Computed values

* amorphous multicomponent oxide with In, Ga and Zn cations in a mole ratio of 3:2:1, O atom (bonded to 2 In, 1 Ga and 1 Zn; 2.53 Å from the defect) at an O vacancy (charge +2; the missing O was bonded to 1 In, 1 Ga and 1 Zn; nearest metals Ga at 2.2 Å, In at 2.5 Å, Zn at 2.6 Å, In at 3.1 Å and Ga at 3.5 Å): LAK on r2SCAN geometries (remark: such values missed their lab check; a learned potential made the glass) ¹⁷O quadrupole coupling constant (C_Q) -2.09 MHz
* amorphous multicomponent oxide with In, Ga and Zn cations in a mole ratio of 1:2:1, O atom (bonded to 3 Ga at 1.80 to 1.94 Å), defect-free, melt-quenched sample 6: r2SCAN with semicore states (remark: such values missed their lab check; a learned potential made the glass) ¹⁷O quadrupole coupling constant (C_Q) 5.11 MHz
* amorphous oxide of In and Zn in the atomic ratio 2:1, O atom (bonded to 4 Zn; 3.96 Å from the defect) at interstitial H (charge +1; as a hydroxyl; nearest metals Zn at 2.4 Å, In at 2.6 Å, In at 2.7 Å, In at 2.7 Å and Zn at 3.0 Å): r2SCAN (remark: such values missed their lab check; a learned potential made the glass; includes a lasting rearrangement of the glass) ¹⁷O quadrupole coupling constant (C_Q) 3.27 MHz, EFG asymmetry parameter η 0.26
* amorphous oxide of In and Ga in the atomic ratio 1:5, O atom (bonded to 3 Ga; to 4 Ga without the defect; 3.36 Å from the defect) at an O vacancy holding two H (charge 0; as two H on metals; the missing O was bonded to 1 In and 2 Ga; nearest metals Ga at 2.0 Å, In at 2.0 Å, Ga at 2.4 Å, Ga at 3.0 Å and Ga at 3.2 Å): r2SCAN (remark: such values missed their lab check; a learned potential made the glass) ¹⁷O quadrupole coupling constant (C_Q) 4.64 MHz, EFG asymmetry parameter η 0.84
* amorphous In-Ga-Zn oxide (In:Ga:Zn = 2:3:1), O atom (bonded to 2 In and 2 Ga; 2.64 Å from the defect) at an O vacancy holding two H (charge +2; as one H on metal and a hydroxyl; the missing O was bonded to 2 In and 2 Ga; nearest metals Ga at 1.9 Å, Ga at 2.4 Å, In at 2.5 Å, In at 3.0 Å and In at 3.4 Å): LAK on r2SCAN geometries (remark: such values missed their lab check; a learned potential made the glass) ¹⁷O quadrupole coupling constant (C_Q) -2.76 MHz
* amorphous oxide of Ga and Zn in the atomic ratio 2:1, O atom (bonded to 2 Ga and 1 Zn; 3.16 Å from the defect) at an O vacancy (charge 0; the missing O was bonded to 2 Ga and 1 Zn; nearest metals Zn at 1.6 Å, Ga at 1.7 Å, Ga at 2.4 Å, Ga at 3.1 Å and Ga at 3.2 Å): HSE06 on r2SCAN geometries (remark: such values missed their lab check; a learned potential made the glass) ¹⁷O quadrupole coupling constant (C_Q) 5.29 MHz
* non-crystalline Ga2O3, O atom (bonded to 3 Ga; 3.13 Å from the defect) at an O vacancy with one H 2.5 Å away (charge -1; as H on metal; the missing O was bonded to 3 Ga; the metals nearest to the vacant site are Ga at 1.1 Å, Ga at 1.6 Å, Ga at 2.5 Å, Ga at 3.1 Å and Ga at 3.4 Å): r2SCAN (remark: such values missed their lab check; a learned potential made the glass; metals trap two of the electrons) ¹⁷O quadrupole coupling constant (C_Q) 6.16 MHz, EFG asymmetry parameter η 0.42
* amorphous In-Zn oxide (In:Zn = 1:2), O atom (bonded to 3 In and 1 Zn; to 2 In and 1 Zn without the defect; 3.34 Å from the defect) at an O vacancy holding two H (charge 0; as two H on metals; the missing O was bonded to 1 In and 3 Zn; nearest metals Zn at 1.8 Å, In at 1.8 Å, Zn at 2.2 Å, Zn at 2.7 Å and In at 3.2 Å): r2SCAN (remark: such values missed their lab check; a learned potential made the glass) ¹⁷O quadrupole coupling constant (C_Q) 1.82 MHz, EFG asymmetry parameter η 0.61
* amorphous oxide of Ga and Zn in the atomic ratio 1:2, O atom (bonded to 1 Ga and 3 Zn; 3.04 Å from the defect) at an O vacancy holding two H (charge 0; as two H on metals; the missing O was bonded to 2 Ga and 1 Zn; nearest metals Zn at 1.7 Å, Ga at 2.3 Å, Ga at 2.3 Å, Zn at 3.4 Å and Ga at 3.4 Å): LAK on r2SCAN geometries (remark: such values missed their lab check; a learned potential made the glass) ¹⁷O quadrupole coupling constant (C_Q) -2.83 MHz
* amorphous oxide of In and Ga in the atomic ratio 1:2, O atom (bonded to 1 In and 2 Ga; to 2 In and 2 Ga without the defect; 2.40 Å from the defect) at interstitial H (charge -1; as H on metal; nearest metals In at 1.7 Å, In at 2.3 Å, Ga at 3.0 Å, In at 3.1 Å and Ga at 3.1 Å): HSE06 on r2SCAN geometries (remark: such values missed their lab check; a learned potential made the glass; usually not the lowest form at this charge) ¹⁷O quadrupole coupling constant (C_Q) -3.33 MHz
* amorphous oxide of In and Zn in the atomic ratio 5:1, O atom (bonded to 3 In and 1 Zn; 2.87 Å from the defect) at interstitial H (charge -1; as a hydroxyl; nearest metals Zn at 2.4 Å, In at 2.6 Å, In at 2.6 Å, In at 2.7 Å and In at 2.9 Å): r2SCAN (remark: such values missed their lab check; a learned potential made the glass; metals trap two of the electrons, and in HSE06 such forms are almost never as stable as charge +1; includes a lasting rearrangement of the glass) ¹⁷O quadrupole coupling constant (C_Q) -1.44 MHz, EFG asymmetry parameter η 0.71
* amorphous oxide of In and Ga in the atomic ratio 3:1, O atom (bonded to 3 In at 2.04 to 2.19 Å), defect-free, melt-quenched sample 7: LAK on r2SCAN geometries (remark: such values missed their lab check; a learned potential made the glass) ¹⁷O quadrupole coupling constant (C_Q) 4.39 MHz
* amorphous multicomponent oxide with In, Ga and Zn cations in a mole ratio of 1:4:1, O atom (bonded to 1 In and 2 Ga; 3.92 Å from the defect) at an O vacancy holding one H (charge +1; as H on metal; the missing O was bonded to 1 In and 3 Ga; nearest metals Ga at 1.9 Å, Ga at 2.1 Å, Ga at 2.5 Å, In at 2.5 Å and Ga at 3.2 Å): LAK on r2SCAN geometries (remark: such values missed their lab check; a learned potential made the glass) ¹⁷O quadrupole coupling constant (C_Q) 3.79 MHz
* amorphous oxide of In and Ga in the atomic ratio 2:1, O atom (bonded to 3 In; 3.77 Å from the defect) at an O vacancy (charge 0; the missing O was bonded to 3 In and 1 Ga; nearest metals In at 2.0 Å, In at 2.1 Å, In at 2.1 Å, Ga at 2.3 Å and Ga at 4.0 Å): r2SCAN (remark: such values missed their lab check; a learned potential made the glass; it may ionize in a larger cell) ¹⁷O quadrupole coupling constant (C_Q) -5.52 MHz, EFG asymmetry parameter η 0.80
* amorphous In-Ga-Zn oxide (In:Ga:Zn = 2:1:3), O atom (bonded to 2 In and 2 Zn; 3.27 Å from the defect) at an O vacancy holding two H (charge 0; as two H on metals; the missing O was bonded to 1 Ga and 3 Zn; nearest metals Zn at 1.9 Å, Zn at 2.0 Å, Zn at 2.5 Å, Ga at 3.2 Å and Zn at 3.3 Å): HSE06 on r2SCAN geometries (remark: such values missed their lab check; a learned potential made the glass) ¹⁷O quadrupole coupling constant (C_Q) 1.11 MHz
* amorphous In-Ga oxide (In:Ga = 1:1), O atom (bonded to 2 In and 1 Ga; 3.42 Å from the defect) at an O vacancy (charge 0; the missing O was bonded to 3 Ga; nearest metals Ga at 1.4 Å, Ga at 1.9 Å, Ga at 2.3 Å, In at 3.4 Å and Ga at 3.7 Å): HSE06 on r2SCAN geometries (remark: such values missed their lab check; a learned potential made the glass) ¹⁷O quadrupole coupling constant (C_Q) 6.20 MHz